Computed values

SSe3SnZn2 [Cm]
functional: PBEsol+U
reciprocal of the direction-averaged inverse hole effective mass: 0.348 m0

FeSbV [F-43m], P = 2.5 GPa
functional: MS-PBEl
V/N: 15.6 A^3/atom

Sr2HfSe4 [I4/mmm], on the lattice of Ba2HfSe4
functional: r²SCAN+SOC
computed smallest direct gap: 0.923 eV

InAlTe3 [Cc]
functional: PBEsol
average electron effective mass: 0.25 m0

AgAuCa2Te6Y2 [Amm2]
functional: r2SCAN
average distance from Au to its 4 nearest neighbors: 2.782 angstrom

Au5Ta [C2/m]
functional: PET-OMAD-S (machine-learned potential)
Voigt–Reuss–Hill shear modulus: 38.34 GPa
Young's modulus (Voigt–Reuss–Hill average): 107.0 GPa
Poisson's ratio (Voigt–Reuss–Hill average): 0.395
longitudinal wave velocity of the polycrystalline aggregate: 3.414 km s⁻¹
transverse elastic wave velocity in the polycrystal: 1.423 km s⁻¹
elastic Debye temperature θD: 186.2 K

TiNbRu3Ga [Amm2], +3% uniaxial strain along [001]
functional: r²SCAN+D3(BJ)-ATM
computed band gap: 0.00 eV

AsB4InSb4 [R3m]
functional: PBEsol
average DOS within approximately ±0.2 eV of the Fermi level: 0.235 states/eV per atom

KNaO [P4/nmm]
functional: HSE06
computed band gap: 3.74 eV

AuK5Sb2 [R-3m]
functional: PBEsol
V/N: 35.9 A^3/atom

FGdSe [P4/nmm]
functional: SevenNet-l3i5+D3(BJ) (machine-learned potential)
single-crystal elastic constant C44: 44.53 GPa
Poisson's ratio (Voigt–Reuss–Hill average): 0.305
longitudinal wave velocity of the polycrystalline aggregate: 4.542 km s⁻¹
transverse elastic wave velocity in the polycrystal: 2.404 km s⁻¹
elastic Debye temperature θD: 304.7 K

Ta2Pd [I4/mmm]
functional: N12
remark: without LO-TO splitting
maximum zone-center phonon frequency (no LO-TO splitting): 164 cm^-1